At the r²SCAN level, Ca<sub>3</sub>LaRh<sub>8</sub> [R3m] shows an ε′(633 nm) of -17 and an imaginary relative permittivity (2nk) at 633 nm of 20. At the r²SCAN level, HoRuGe [Pnma] shows an ε′(633 nm) of 2.2 and an imaginary relative permittivity (2nk) at 633 nm of 17. According to r²SCAN, La<sub>2</sub>NiGa [P2<sub>1</sub>/m] has an ε′(633 nm) of 1.2 and an imaginary relative permittivity (2nk) at 633 nm of 22. According to r²SCAN, Fe2IrGe [F-43m] has an ε′(633 nm) of -6.1 and an imaginary relative permittivity (2nk) at 633 nm of 30. At the r²SCAN level, ordered Zr<sub>3</sub>In<sub>0.25</sub>Al<sub>0.75</sub> [P4/mmm] shows an ε′(633 nm) of 1.3 and an imaginary relative permittivity (2nk) at 633 nm of 21. According to r²SCAN, Ba<sub>3</sub>Ag<sub>4</sub>Al<sub>7</sub> [C2/m] has an ε′(633 nm) of -2.8 and an imaginary relative permittivity (2nk) at 633 nm of 20. At the r²SCAN level, La<sub>2</sub>IrAuGa [P2<sub>1</sub>/m] shows an ε′(633 nm) of 0.59 and an imaginary relative permittivity (2nk) at 633 nm of 18. According to r²SCAN, CaMgRu<sub>2</sub>Ge<sub>2</sub> [P4mm] has an ε′(633 nm) of 3.7 and an imaginary relative permittivity (2nk) at 633 nm of 17. At the r²SCAN level, Mg<sub>5</sub>Zn<sub>4</sub> [P6<sub>3</sub>/mcm] shows an ε′(633 nm) of -32 and an imaginary relative permittivity (2nk) at 633 nm of 15. According to r²SCAN, Y<sub>2</sub>RhAgGa<sub>4</sub> [Amm2] has an ε′(633 nm) of -0.62 and an imaginary relative permittivity (2nk) at 633 nm of 20. According to r²SCAN, L21 ScPd<sub>2</sub>Ga has an ε′(633 nm) of -5.4 and an imaginary relative permittivity (2nk) at 633 nm of 6.7. At the r²SCAN level, Sr<sub>2</sub>IrIn<sub>8</sub> [P4/mmm] shows an ε′(633 nm) of -19 and an imaginary relative permittivity (2nk) at 633 nm of 24. At the r²SCAN level, Cu<sub>5</sub>Ge [Cmmm] shows an ε′(633 nm) of -13 and an imaginary relative permittivity (2nk) at 633 nm of 9.0. At the r²SCAN level, PdAu<sub>3</sub>Zn<sub>4</sub> [Pmma] shows an ε′(633 nm) of -15 and an imaginary relative permittivity (2nk) at 633 nm of 3.5. According to r²SCAN, CoAl<sub>12</sub> [Im-3] has an ε′(633 nm) of -32 and an imaginary relative permittivity (2nk) at 633 nm of 44. According to r²SCAN, HfNi<sub>4</sub>Al<sub>3</sub> [R-3m] has an ε′(633 nm) of 0.21 and an imaginary relative permittivity (2nk) at 633 nm of 15. According to r²SCAN, V<sub>5</sub>MnRu<sub>4</sub> [P4/mmm] has an ε′(633 nm) of 7.4 and an imaginary relative permittivity (2nk) at 633 nm of 32. According to r²SCAN, Cu<sub>6</sub>MgO<sub>8</sub> [Fm-3m] has an ε′(633 nm) of 5.1 and an imaginary relative permittivity (2nk) at 633 nm of 5.8. At the r²SCAN level, La<sub>2</sub>Ag<sub>3</sub>Zn<sub>4</sub>In [P-4m2] shows an ε′(633 nm) of -6.8 and an imaginary relative permittivity (2nk) at 633 nm of 14. At the r²SCAN+rVV10 level, Rb5GaAs2 [R-3m] shows an ε′(633 nm) of 2.4 and an imaginary relative permittivity (2nk) at 633 nm of 0.33. At the r²SCAN level, MoRh<sub>3</sub>Ga<sub>2</sub> [P4/mmm] shows an ε′(633 nm) of -1.3 and an imaginary relative permittivity (2nk) at 633 nm of 27. At the r²SCAN level, Sc<sub>2</sub>MgIr<sub>4</sub>Al [P4/mmm] shows an ε′(633 nm) of -7.2 and an imaginary relative permittivity (2nk) at 633 nm of 22. At the r²SCAN level, TaNb<sub>6</sub>Ga [Pm-3] shows an ε′(633 nm) of -5.1 and an imaginary relative permittivity (2nk) at 633 nm of 28. At the r²SCAN level, Ga<sub>5</sub>Al<sub>2</sub> [P4/mbm] shows an ε′(633 nm) of -54 and an imaginary relative permittivity (2nk) at 633 nm of 22. At the r²SCAN+rVV10 level, germanium arsenide [R3m] shows an ε′(633 nm) of 18 and an imaginary relative permittivity (2nk) at 633 nm of 1.6. At the r²SCAN level, TiTa6Rh [Amm2] shows an ε′(633 nm) of -6.0 and an imaginary relative permittivity (2nk) at 633 nm of 22. According to r²SCAN, ThCr2Si2-type BaRu<sub>2</sub>As<sub>2</sub> has an ε′(633 nm) of 2.5 and an imaginary relative permittivity (2nk) at 633 nm of 14. According to r²SCAN, Y2Pd9Sb [P4/mmm] has an ε′(633 nm) of 5.9 and an imaginary relative permittivity (2nk) at 633 nm of 21. According to r²SCAN, L12 hafnium trialuminide has an ε′(633 nm) of -2.2 and an imaginary relative permittivity (2nk) at 633 nm of 12. At the r²SCAN level, Ta<sub>3</sub>Ru<sub>2</sub>Rh [P4/mmm] shows an ε′(633 nm) of 7.6 and an imaginary relative permittivity (2nk) at 633 nm of 25. According to r²SCAN, Sc<sub>2</sub>GaGe [P2<sub>1</sub>/m] has an ε′(633 nm) of 7.5 and an imaginary relative permittivity (2nk) at 633 nm of 12. At the r²SCAN level, ScNi4P3 [P4/mmm] shows an ε′(633 nm) of 2.4 and an imaginary relative permittivity (2nk) at 633 nm of 13.